Calculated properties

Q: What does RPBE give for the orthorhombic Mn2Fe7Si3 (010) surface [No. 63]?
A: The adsorption energy of N by RPBE is -0.77 eV.

Q: What does RPBE give for the cubic InSi23 (111) surface [No. 223]?
A: The adsorption energy of N by RPBE is -0.21 eV.

Q: What does RPBE give for the tetragonal TmZrGa4 (001) surface [No. 119]?
A: The adsorption energy of N by RPBE is -1.05 eV.

Task: estimate the RPBE result for the (101) surface of USeS [Pnma].
Answer: adsorption energy of N by RPBE 1.04 eV

Task: estimate the RPBE result for the tetragonal Ba5Sn3O (100) surface [No. 140] (remark: relaxed again to a volume 8% larger than its try's).
Answer: adsorption energy of N by RPBE 0.38 eV

Q: What does RPBE give for the (10-10) surface of VAs [P63/mmc]?
A: The adsorption energy of N by RPBE is -0.10 eV.

Task: estimate the RPBE result for the hexagonal PrOs2 (0001) surface [No. 194].
Answer: adsorption energy of N by RPBE -1.07 eV

Q: What does RPBE give for the tetragonal Al2BiSb (112) surface [No. 115]?
A: The adsorption energy of N by RPBE is 0.63 eV.

Q: What does RPBE give for orthorhombic Na2Sr5Ca4Sn3O4 [No. 65] (remark: −0.50 eV and −0.46 eV on other faces)?
A: The adsorption energy of N by RPBE is -0.20 eV.

Q: What does RPBE give for rhombohedral Sc2SeS [No. 160] (remark: −0.72 eV on another face)?
A: The adsorption energy of N by RPBE is -1.13 eV.

Task: estimate the RPBE result for the rhombohedral Mn2Co5Ir13 (0001) surface [No. 160] (slab: large).
Answer: adsorption energy of N by RPBE -0.52 eV, adsorption energy of O by RPBE 0.56 eV and adsorption energy of N less that of O by RPBE -1.07 eV

Q: What does RPBE give for the tetragonal TiCo2Ni (111) surface [No. 123] (slab: large)?
A: The adsorption energy of N by RPBE is -0.95 eV.